Calculated properties

(1 0 0) URh2Ge2 surface (P4/nmm), 6.2-Å-thick slab
functional: DFT-PBEsol
remark: not the ground state
work function Φ: 4.15 eV